DFT results

| Crystal | Symmetry | System | Method | Remark | Result |
|---|---|---|---|---|---|
| glassy ZnSnO₃ | - | reaction Sn-O + NH3 → Sn-NH2 + H-O of one molecule with one Sn-O bond, one representative site: d(Sn–O) = 2.04 Å, attacked Sn neighbors 6 O, leaving O neighbors 2 Sn + 1 Zn, ∠Sn–O–X = 127°, 128° from this bond | r²SCAN+rVV10 | a learned potential made the glass; other bonds change too; includes a lasting rearrangement of the glass | zero-point shift in the energy of the molecular precursor state at the bond (free gas and empty glass as reference) 0.15 eV; ZPVE contribution to the reaction energy ΔE_r (w.r.t. the gas-phase reactant and guest-free glass) 0.13 eV |
| alpha-Al2O3 | R-3c | Si on Al's site next to Zr on Al's site, charge -1, spin 1/2, about C1 symmetry, nucleus: Al with 6 O at 1.73 to 2.03 Å, 2.89 Å from the atom with the most spin | HSE | this charge is never the stable one | ²⁷Al C_Q -10.8 MHz; electric field gradient asymmetry parameter 0.51; spin density integrated over the atom's Voronoi cell 0.005 electrons; s-orbital spin population in the atom's PAW sphere 0.003 electrons; net p-electron spin within the atom's projector augmented-wave sphere 0.001 electrons; d-orbital spin population in the atom's PAW sphere 0.002 electrons |